r²SCAN+rVV10 run on clean TiN(100) surface with an adsorbed Al_3 cluster, most stable configuration found, no reaction with the surface (remark: this method missed its lab check) finished: binding energy per atom relative to isolated adatoms (positive = bound) = 0.45 eV, energy required to detach a single atom from the cluster onto the bare surface as an isolated adatom = 0.55 eV, E_form per atom (vs. bulk metal) = 0.44 eV, E_b/n relative to isolated gas-phase atoms (positive = bound) = 3.30 eV
rev-vdW-DF2 run on Ag 4-atom cluster on dimerized Si(100)-(2×1) carrying a single H on every dimer atom, most stable configuration found, no reaction with the surface (remark: the same calculation in r2SCAN+rVV10 missed its lab check; rests on an intact structure that is metastable against reacting with the surface; the flat form isn't level) finished: binding energy per atom relative to isolated adatoms (positive = bound) = 0.57 eV, energy required to detach a single atom from the cluster onto the bare surface as an isolated adatom = 1.03 eV, E_form per atom (vs. bulk metal) = 1.20 eV, E_b/n relative to isolated gas-phase atoms (positive = bound) = 1.57 eV, fragmentation energy into adsorbed clusters of 2 and 2 atoms = 0.68 eV
r²SCAN+rVV10 run on Ti_6 on the (101) face of α-cristobalite SiO2, single silanol number 4.9 OH/nm², most stable configuration found, no reaction with the surface (remark: this method missed its lab check; may include a change of the surface itself; rests on an intact structure that is metastable against reacting with the surface) finished: binding energy per atom relative to isolated adatoms (positive = bound) = 1.96 eV, energy required to detach a single atom from the cluster onto the bare surface as an isolated adatom = 2.43 eV, E_form per atom (vs. bulk metal) = 1.97 eV, E_b/n relative to isolated gas-phase atoms (positive = bound) = 2.91 eV, fragmentation energy into adsorbed clusters of 4 and 2 atoms = 2.57 eV, fragmentation energy into adsorbed clusters of 3 and 3 atoms = 3.73 eV
RPBE run on a 6-atom Cu cluster on Mo(110), with half a layer of O in threefold hollows (2×1), lowest form found, unreacted with the surface (remark: the same calculation in r2SCAN+rVV10 missed its lab check; a larger cell may hold a lower, longer shape) finished: binding energy per atom relative to isolated adatoms (positive = bound) = 0.19 eV, energy required to detach a single atom from the cluster onto the bare surface as an isolated adatom = 0.35 eV, E_form per atom (vs. bulk metal) = 0.70 eV, E_b/n relative to isolated gas-phase atoms (positive = bound) = 2.34 eV, fragmentation energy into adsorbed clusters of 3 and 3 atoms = -0.17 eV